wolframite-type scandium tantalate, (010) surface by r²SCAN → surface energy γ 1.05 J m⁻²
zirconium manganese germanide (Zr2MnGe2) [P4/mbm, No. 127], (221) surface by r²SCAN → surface energy γ 1.63 J m⁻²
intermetallic VRu3Ir2 [P1, No. 1], (100) surface by r²SCAN → surface energy γ 2.98 J m⁻²
Be4SeS3 [Pmn2_1, No. 31], (230) surface by r²SCAN → surface energy γ 0.58 J m⁻²